formula & symmetry & case & method & work function [eV] \\
\hline
TiW7 & R-3m & (11-26) surface & r²SCAN+rVV10 & 4.1 \\